First-principles data

Within r2SCAN, a (11-20)-oriented surface of alpha-molybdenum diboride (space group P6/mmm) (7.5 Å thick film) is found to have a surface energy of 2.33 J/m².
Within PBEsol, a (0001)-oriented surface of trinickel disulphide (Ni3S2) (space group R32) (7.0 Å thick film) is found to have a surface energy of 1.54 J/m².
A (001)-oriented surface of AlSc2N3 (space group I4/mmm) (13.1 Å thick film) was studied in r²SCAN+rVV10 (remark: doubtful: it includes the strain energy of another functional's geometry), where its surface energy equals 1.32 J/m².
A (010)-oriented surface of FeNiB2 (space group P21/m) (7.5 Å thick film) was studied in PBEsol (remark: doubtful), where its surface energy equals 3.30 J/m².
A (010)-oriented surface of WSiGe (space group Pmmn) (4.0 Å thick film) was studied in r2SCAN (remark: doubtful: it includes the strain energy of another functional's geometry), where its surface energy equals 2.00 J/m².
Within SevenNet-0 (machine-learned potential), a (11-20)-oriented surface of Ge2SbAuTe5 (space group P3m1) (4.2 Å thick film) is found to have a surface energy of 0.10 J/m².
A (11-20)-oriented surface of ZrTi2C (space group P63/mmc) (7.6 Å thick film) was studied in PW91 (remark: doubtful: it includes the strain energy of another functional's geometry), where its surface energy equals 2.35 J/m².
Within PET-MAD-S 1.6 (machine-learned potential), a (10-10)-oriented surface of GaAl (space group R-3m) (6.7 Å thick film) is found to have a surface energy of 0.73 J/m².